Calculated properties

1. Li2C (C2/m): r2SCAN meta-GGA magnetization M 0.00 Bohr magnetons per atom